Q: What does RPBE-D3//r²SCAN+rVV10 give for MgCp2 adsorbed on Si0.5Ge0.5(100)-(2×1), with one H on each dimer atom (coverage 0.82 per nm², intact) (remark: not checked against measurements; one random arrangement of the alloy)?
A: The energy of adsorption, negative when adsorption is favorable is -0.48 eV.

Q: What does rev-vdW-DF2 give for CoAl(110) (Al/Co termination) with an N,N'-dimethylacetamidinate adlayer (1.6 nm² cell, Me-amd: N,N'-dimethylacetamidinate) (remark: at best metastable in rev-vdW-DF2; a forced packing, past saturation; the program warned about an electronic state)?
A: The Φ(θ = 5.0 nm⁻²) is 2.87 eV and the Bader net charge per adsorbed species (mean) at 5.0/nm² is -0.82 e.

Task: estimate the r²SCAN+rVV10 result for the reaction O-H* + BCl3 → O-BCl2* + HCl on amorphous HfO2 with 6.7 OH per 100 Å² of surface (1.19 nm² supercell) (remark: this method missed its lab check on barriers; includes a surface proton's move; one patch of a glass that a learned potential made; the products lie above the transition state; the saddle covers only an earlier part of the step).
Answer: activation energy from the adsorbed state 0.30 eV

Task: estimate the RPBE on r²SCAN geometries result for one impact of a neutral 50 eV Ar atom on bare (111) face of Cu (incident along the normal, on a line that passes 0.71 Å from Cu at the top and 1.90 Å from Cu at the top, slab at 0 K, at the moment of the greatest force on the projectile) (remark: not checked against measurements; one trajectory, not a mean).
Answer: PE vs. resting slab + distant projectile 24.98 eV